Within r2SCAN meta-GGA, B at the C position (B_{C}) in LiCoC4O4 [P-43m] (25% B substitution) is found to have a calculated largest E_g near the Fermi energy of 2.256 eV and a calculated E_LUMO − E_HOMO of 0.468 eV.
Ta4CdC2P [Amm2] was studied in r2SCAN meta-GGA, where its lattice parameter a equals 12.92 angstrom, its b-axis lattice constant equals 3.231 angstrom, its c lattice constant equals 5.595 angstrom, its density ρ equals 12.67 g/cm³, its nearest-neighbor distance averaged over all atoms equals 2.338 angstrom and its average distance d_avg from P to the 6 nearest atoms equals 2.531 angstrom.
A (0001) film of Co2Se3 (about 10 Å thick) was studied in GGA-PBEsol (remark: doubtful: the cells may differ in a second way, such as a distortion that only some of them made, so their differences needn't come from the stated change), where its nearest-neighbor distance averaged over all atoms equals 2.260 angstrom and its z_max − z_min of the atomic positions equals 8.876 angstrom.
Within GGA-PBEsol, CsCl2 (110) [I4/mmm] (10.0 Å thick film) is found to have an electron affinity of 3.41 eV.
Within GGA-PBEsol, BaVN3 (100) [Cmcm] (6.4 Å thick film) (remark: doubtful: the cells may differ in a second way, such as a distortion that only some of them made, so their differences needn't come from the stated change) is found to have a work function φ of 2.96 eV.
FeNb2O6 [C2/m] was studied in GGA-PBEsol, where its magnetic moment equals 0.44 Bohr magnetons per atom.
A neutral O interstitial in PtCu8 [I4/mmm] (27-atom cell) was studied in GGA-PBEsol, where its average DOS within approximately ±0.4 eV of the Fermi level equals 0.320 states/eV per atom.
The (0001) surface of Zr3NO [R-3] (10.4 Å film) was studied in SOGGA, where its average DOS within approximately ±0.2 eV of the Fermi level equals 0.660 states/eV per atom.